According to DFT (r2SCAN), triclinic AlPS3Se [P1] ((001) in-plane biaxial strain of +1.6%, no out-of-plane cell relaxation) has an ε(0) of 7.1.
According to DFT (PBEsol), rhombohedral AuScO2 [R-3m] has an ε(0) of 15.0.
At the DFT (PBEsol) level, CaSc2ZrO6 [R3] (at 2.5 GPa) shows an ε(0) of 17.9.
According to r2SCAN+D3(BJ), tetragonal InBa2O3Cl [P4/nmm] has an ε(0) of 18.2.
When Mg2SiO4 (Pnma) at ambient pressure is measured, the static permittivity is 6 (ceramic, at 1 MHz, bulk density 2.8 g/cm3). According to DFT (PBEsol), orthorhombic Mg2SiO4 [Cmc2_1] (at p = 15 GPa) has an ε(0) of 12.1.
According to DFT (r2SCAN), hexagonal AcCsTe2 [P6_3/mmc] has an ε(0) of 10.7.
At the DFT (PBEsol) level, cubic TaRhBa2O6 [Fm-3m] (remark: doubtful) shows an ε(0) of 21.1.
According to DFT (r2SCAN), rhombohedral ordered AlAs0.4P0.6 [R3m] has an ε(0) of 9.8.
At the r2SCAN+D3(BJ) level, monoclinic Ga2AlAg3O6 [C2/m] shows an ε(0) of 10.4.
At the DFT (r2SCAN) level, monoclinic Ge2N2O [Cc] shows an ε(0) of 7.7.
At the DFT (r2SCAN) level, rock-salt MgSe [Fm-3m] (-4.5% uniaxial strain along [111]) shows an ε(0) of 15.7.
At the DFT (PBEsol) level, tetragonal Al2MgSe4 [I-42m] (biaxially strained by +3% in the (001) plane) shows an ε(0) of 8.5.